DFT results

1. As₄Ca₂Ir₃ (P4mm), uniaxial strain ∥ [001]: +1.5%, transverse dimensions constant: TM energy relative to the unstrained cell 1.796 meV/atom, uniaxial stress, positive in tension 2.110 GPa
2. BiIn₅P₂Sb₂ (R3m): PBEsol energy of formation -0.04 eV/atom
3. AsPSb₂Ta₄ (P3̄m1): r2SCAN energy of formation -0.19 eV/atom
4. NiPd₂Sn (P4/mmm): HSE06 (remark: without LO-TO splitting) top optical phonon 217 cm-1